DFT results

| Compound | Symmetry | Case | Theory | Result | measured |
|---|---|---|---|---|---|
| Li2CdGeO4 | Pmn21 | - | DFT (PBE) | crystallographic density Dx 4.50 g/cm3; energy relative to competing phases -36 meV per atom; cohesion energy 4.29 eV/atom | - |
| Fe3CuBe2Si2 | P-4m2 | no spin | DFT (r2SCAN) | crystallographic density Dx 6.49 g/cm3; cohesion energy 4.50 eV/atom; density of states at the Fermi energy 0.411 per eV per atom | - |
| Cu3TeS3Cl | R3m | - | DFT (PBE) | crystallographic density Dx 4.53 g/cm3; energy relative to competing phases 28 meV per atom; cohesion energy 3.18 eV/atom | - |
| MnFe2O4 | I212121 | - | r2SCAN+U | crystallographic density Dx 4.93 g/cm3; energy relative to competing phases 51 meV per atom | MnFe2O4 (spinel, Fd-3m): density 5 g/cm³ (X-ray density) |
| BaSrBi2O6 | R3 | - | DFT (r2SCAN) | crystallographic density Dx 7.57 g/cm3; energy relative to competing phases 20 meV per atom; cohesion energy 4.52 eV/atom | - |
| FeNi2Pt | I4/mmm | - | r2SCAN+rVV10 | crystallographic density Dx 12.63 g/cm3; energy relative to competing phases 51 meV per atom; cohesion energy 5.40 eV/atom; density of states at the Fermi energy 0.87 per eV per atom | - |
| NaCrPO4 | P42/m | - | r2SCAN+U | crystallographic density Dx 2.81 g/cm3 | - |
| SrAu2 | P6/mmm | - | DFT (PBE) | crystallographic density Dx 10.18 g/cm3; energy relative to competing phases -96 meV per atom; cohesion energy 3.31 eV/atom; density of states at the Fermi energy 0.31 per eV per atom | - |
| Ba3Sn2O6(OH)2 | P1 | - | r2SCAN+rVV10 | crystallographic density Dx 6.30 g/cm3; energy relative to competing phases 48 meV per atom; cohesion energy 5.06 eV/atom | - |
| Li2Be3GeN4 | C2/m | - | DFT (r2SCAN) | crystallographic density Dx 3.25 g/cm3; cohesion energy 4.66 eV/atom | - |
| Rb4ScCr2F12 | Imma | - | r2SCAN+U | crystallographic density Dx 3.91 g/cm3; energy relative to competing phases 28 meV per atom | - |
| Cs2PtCl6 | Fm-3m | - | DFT (PBE) | crystallographic density Dx 3.77 g/cm3; energy relative to competing phases -166 meV per atom; cohesion energy 3.04 eV/atom | density 4.197 g/cm³ |
| TlPbBiF6 | P3 | - | DFT (r2SCAN) | crystallographic density Dx 8.40 g/cm3; energy relative to competing phases 6 meV per atom; cohesion energy 3.83 eV/atom | - |
| ilmenite-type NaMnCl3 | - | - | r2SCAN+U | crystallographic density Dx 2.61 g/cm3; energy relative to competing phases 5 meV per atom | density 2.62 g/cm³ (ilmenite type, 293 K, immersion in toluene) |
| YMg2Rh5Bi2 | R-3m | - | DFT (r2SCAN) | crystallographic density Dx 10.10 g/cm3; cohesion energy 4.40 eV/atom; density of states at the Fermi energy 0.54 per eV per atom | - |
| TlCuZrS3 | Cmcm | - | DFT (r2SCAN) | crystallographic density Dx 5.81 g/cm3; energy relative to competing phases -29 meV per atom; cohesion energy 4.60 eV/atom | - |
| SrCaN2 | C2/m | - | DFT (r2SCAN) | crystallographic density Dx 3.25 g/cm3; energy relative to competing phases -7 meV per atom; cohesion energy 4.15 eV/atom | - |
| TiSi2 | Pnma | - | DFT (PBE) | crystallographic density Dx 3.94 g/cm3; energy relative to competing phases 81 meV per atom; cohesion energy 5.28 eV/atom; density of states at the Fermi energy 0.18 per eV per atom | TiSi2 (C54, Fddd): density 4.04 g/cm³ |
| hexagonal Li2O2 | P63/mmc | - | r2SCAN+U | crystallographic density Dx 2.39 g/cm3 | density 2.363 g/cm³ (hexagonal) |
| Sc2CI | P63/mmc | - | DFT (r2SCAN) | crystallographic density Dx 5.03 g/cm3; cohesion energy 5.13 eV/atom; density of states at the Fermi energy 0.65 per eV per atom | - |
| ScTi2B6 | P6/mmm | - | DFT (PBE) | crystallographic density Dx 4.21 g/cm3; energy relative to competing phases -4 meV per atom; cohesion energy 6.79 eV/atom; density of states at the Fermi energy 0.19 per eV per atom | - |
| Mg3Ni2In12 | I4/mmm | - | DFT (r2SCAN) | crystallographic density Dx 6.76 g/cm3; energy relative to competing phases 62 meV per atom; cohesion energy 2.61 eV/atom; density of states at the Fermi energy 0.41 per eV per atom | - |
| CsKAuP | Ama2 | - | DFT (r2SCAN) | crystallographic density Dx 5.17 g/cm3; energy relative to competing phases 25 meV per atom; cohesion energy 2.65 eV/atom | - |
| MgSb2O6 | P-31m | - | r2SCAN+rVV10 | crystallographic density Dx 5.30 g/cm3; energy relative to competing phases 219 meV per atom; cohesion energy 4.53 eV/atom | MgSb2O6 (bystromite, P42/mnm): density 5.7 g/cm³ |
| KNaSc2Te4 | R-3m | - | r2SCAN+rVV10 | crystallographic density Dx 4.56 g/cm3; energy relative to competing phases 1 meV per atom; cohesion energy 4.01 eV/atom | - |
| CuHgTeI | Pmma | - | r2SCAN+rVV10 | crystallographic density Dx 7.00 g/cm3; cohesion energy 2.39 eV/atom | - |
| SrNiHf2O6 | C2/m | - | r2SCAN+U | crystallographic density Dx 6.54 g/cm3; energy relative to competing phases 145 meV per atom | - |
| CuO | P42/m | - | DFT (r2SCAN) | crystallographic density Dx 6.61 g/cm3; density of states at the Fermi energy 0.08 per eV per atom | CuO (tenorite, C2/c): density 6.4 g/cm³ |
| CaRu3B2 | P6/mmm | - | DFT (r2SCAN) | crystallographic density Dx 7.66 g/cm3; energy relative to competing phases 59 meV per atom; cohesion energy 5.84 eV/atom; density of states at the Fermi energy 0.68 per eV per atom | - |
| Lu2Co12P7 | P-6 | - | DFT (r2SCAN) | crystallographic density Dx 8.71 g/cm3; cohesion energy 4.97 eV/atom; density of states at the Fermi energy 0.37 per eV per atom | - |
| HfCo3B2 | P6/mmm | - | DFT (PBE) | crystallographic density Dx 10.17 g/cm3; energy relative to competing phases 15 meV per atom; cohesion energy 6.24 eV/atom; density of states at the Fermi energy 0.43 per eV per atom | - |
| Mn3Os | I4mm | - | DFT (r2SCAN) | crystallographic density Dx 10.56 g/cm3; cohesion energy 4.53 eV/atom; density of states at the Fermi energy 0.32 per eV per atom | - |